Task: estimate the rev-vdW-DF2 result for the transition state for S diffusion into Ru(10-11) (1.5 S nm⁻², linking the most stable surface site with the most stable site at a depth of 2.15–4.3 Å) (remark: the saddle leads to a state with a displaced host atom).
Answer: maximum relaxation distance of any host atom 2.61 Å and host-lattice strain energy 4.93 eV

Q: What does rev-vdW-DF2 give for interstitial H beneath the TiN(100) surface (7 H adatoms per cell (9.8 nm⁻²), the most weakly bound one moved to its preferred subsurface site no deeper than 2.15 Å while the rest remain adsorbed) (remark: metastable, as a structure with two adatoms bonded lies lower)?
A: The magnitude of the largest host-atom displacement from all H in the simulation cell is 0.97 Å and the energy cost of the host-lattice distortion caused by all H atoms in the cell together is 2.94 eV.

Task: estimate the rev-vdW-DF2 result for Al-terminated NiAl(100) with H at the transition state for inward diffusion (10.6 hydrogen adatoms per square nanometer (7 per cell), all left on the surface but the most weakly bound, which is between its best surface site and its best buried site no deeper than 2.15 Å).
Answer: magnitude of the largest host-atom displacement from all H in the simulation cell 0.37 Å and energy cost of the host-lattice distortion caused by all H atoms in the cell together 0.62 eV

Q: What does rev-vdW-DF2 give for F absorbed interstitially just under the (110) surface of Nb (1.6 F/nm², most stable site at depth ≤ 2.15 Å)?
A: The maximum relaxation distance of any host atom is 0.43 Å and the host-lattice strain energy is 1.51 eV.

Q: What does rev-vdW-DF2 give for subsurface Cl_i in TaSi₂(10-12) (Si termination) (1.0 Cl atoms/nm², lowest-energy site 2.15–4.3 Å below the surface) (remark: metastable, as a structure with a displaced host atom lies over 1 eV lower)?
A: The maximum relaxation distance of any host atom is 0.81 Å and the host-lattice strain energy is 4.29 eV.